Calculated properties

## amorphous InGaZnO4, O atom (bonded to 1 In, 1 Ga and 2 Zn; 2.87 Å from the defect) at interstitial H (charge +1; as a hydroxyl; nearest metals Zn at 2.5 Å, Zn at 2.5 Å, In at 2.6 Å, Zn at 2.7 Å and Ga at 3.1 Å)
LAK on r²SCAN geometries results
remark: such values missed their lab check; a learned potential made the glass; includes a lasting rearrangement of the glass; the sign means little, as η is near 1
¹⁷O quadrupole coupling C_Q (eQV_zz/h): 2.04 MHz